| Formula | Symmetry | Case | Functional | Minimum Cr–O interatomic distance in charge state +4 [Å] | Displacement of Cr from the lattice site in charge state +4 [Å] | Minimum Cr–O interatomic distance in charge state +3 [Å] | Displacement of Cr from the lattice site in charge state +3 [Å] | Minimum Cr–O interatomic distance in charge state +1 [Å] | Displacement of Cr from the lattice site in charge state +1 [Å] |
|---|---|---|---|---|---|---|---|---|---|
| rhombohedral barium titanate | R3m | Ba-site Cr | HSE06 | 1.52 | 1.26 | 1.52 | 1.21 | 1.84 | 1.02 |